Simulation summary

LDA gives a (001)-oriented surface of GaLiO₆Si₂ in C2/c, No. 15 (d_slab = 9.9 Å) a computed smallest direct gap of 2.223 eV.
MACE-MPA-0+D3(BJ) (machine-learned potential) predicts that neutral V_N (next to 2 Sc and 4 Y) in N₂ScY in Pmmm, No. 47 (24-atom supercell, referenced to the pure elements) has a formation energy of 3.47 eV.
MS-B86bl gives a sheet of Ta2CSeTe in P3m1 (1 layer) (remark: doubtful) a work function of 4.88 eV.
PBEsol+D3(BJ) predicts that P substituting for As in beta-As2Te3 in R-3m (1 in 14) (remark: doubtful: it includes the strain energy of another functional's geometry) has a substitution energy of 0.77 eV.
PBEsol+DMFT gives Mo_Fe in FeIr₃ in Pm3̄m, No. 221 (1 out of 8) a largest lasting moment of a d shell in the paramagnet of 1.656 μB and a largest instantaneous moment of a d shell of 2.355 μB.
SevenNet-l3i5 (machine-learned potential) gives a (110)-oriented surface of Al₂FePd in P4/mmm, No. 123 (d_slab = 8.3 Å) a surface energy of 1.70 J/m2.
r²SCAN gives HKSn in P2₁/m, No. 11 a formation energy of -0.27 eV/atom.
SCAN gives Cu₄O₄Sc₂Se₃TeY₂ in I4mm, No. 107 a computed band gap of 1.21 eV.
PET-OMat-S (machine-learned potential) predicts that IrMg₂Nb in F4̄3m, No. 216 has a formation energy of -0.29 eV/atom.
HSE gives a (101̄0)-oriented surface of Ge₂SiSn in P3̄m1, No. 164 (d_slab = 10.7 Å, hydrogen termination) a computed band gap of 0.90 eV.
r²SCAN gives a (100) slab of Ni₂SbZr₂ (thickness t ≈ 10 Å (ordered-cell indices), Co substitution at the outermost Ni sites) a density of states within about 0.2 eV of the Fermi level of 0.741 states/eV per atom.
PET-OMat-S (machine-learned potential) predicts that a (010)-oriented surface of KNaPdS₂ in Cmc2₁, No. 36 (d_slab = 16.5 Å) has a surface energy of 0.48 J/m2.
HSE predicts that the (100) surface of Pt4Au in I4/m (9.4 Å film) has a work function of 5.42 eV.
HSE gives Na_Ta in α-ditantalum carbide (1 out of 18) (remark: doubtful: it includes the strain energy of another functional's geometry) a substitution energy of 5.05 eV.
HSE gives a (110)-oriented surface of LuZn₂ in Imma, No. 74 (d_slab = 5.5 Å) a computed band gap of 0.00 eV.
HSE predicts that a neutral N vacancy (next to 3 Ge) in Zr2Ge3SiN8 in Imm2 (28-atom cell, from the pure elements) (remark: doubtful: it includes the strain energy of another functional's geometry) has a formation energy of 1.50 eV.
r²SCAN predicts that As_S in NpOS in P4/nmm, No. 129 (1 out of 8) (remark: doubtful: the cells may be in different spin or electronic states, so their differences needn't come from the stated change) has a density of states within about 0.4 eV of the Fermi level of 0.408 states/eV per atom.
PET-OMat-S (machine-learned potential) predicts that the (100) surface of NaNpCO5 in Pmn21 (7.3 Å film) has a surface energy of 0.85 J/m2.
r²SCAN gives neutral V_Li in FrHgLiS₂ in I4̄m2, No. 119 (25-atom supercell, referenced to the pure elements) a formation energy of 3.22 eV.
rVV10 gives a neutral Cr vacancy in CrI3 in P-31m (24-atom cell) a net spin moment of the cell of 12 μB and a largest spin moment on one atom of 2.960 μB.
r²SCAN predicts that a (112̄0)-oriented surface of AlMoN₂ in P3m1, No. 156 (d_slab = 6.0 Å) has an electron affinity of 3.42 eV.
HSE predicts that the (111) surface of Ti2Rh6B in Fm-3m (18.0 Å film) (remark: doubtful: it includes the strain energy of another functional's geometry) has a surface energy of 2.51 J/m2.
HSE predicts that a (112̄0)-oriented surface of AlAsInSb in P3m1, No. 156 (d_slab = 8.6 Å) has an electron affinity of 3.65 eV.
r2SCAN+rVV10 gives S substituting for P (site 1 of 2) in LiUFe4P4 in Cmmm (25% S) a density of states within about 0.4 eV of the Fermi level of 0.677 states/eV per atom.
GGA-PBEsol predicts that CaCu₂NaS₄Y in P4̄2m, No. 111 has a formation energy of -1.03 eV/atom.
mBEEF gives IrPdGe2 in Pmn21 (remark: doubtful: it includes the strain energy of another functional's geometry) a formation energy of -0.49 eV/atom.
MS0 predicts that a (010)-oriented surface of Cs₂Se₄SrZn₂ in C2/m, No. 12 (d_slab = 4.2 Å) has an electron affinity of 2.10 eV.
GW (G₀W₀@PBE) predicts that neutral V_Te in LiNaRb₂Te₂ in P4̄m2, No. 115 (cell size N_atoms = 24) has a computed widest gap near the Fermi level of 1.434 eV and a computed gap between filled and empty levels of 1.382 eV.
HSE06+D3 gives an isolated sheet of AsClSe in C2/m, No. 12 (3-layer) an ionization potential of 6.39 eV.
r2SCAN+SOC predicts that a (001)-oriented surface of GaRh₆Sc₅ in Immm, No. 71 (d_slab = 6.7 Å) (remark: doubtful: it includes the strain energy of another functional's geometry) has a surface energy of 1.85 J/m2.
GGA-PBEsol predicts that neutral Na_K in F₅K₂NaOTi in I4mm, No. 107 (cell size N_atoms = 30) has a mean outward shift of the defect site's first shell of neighbours of -0.018 Å and a largest shift of a host atom of 0.076 Å.
r²SCAN gives a (100) slab of InMgPt (ca. 14 Å thick, outermost indium exchanged for gallium) a work function of 3.85 eV.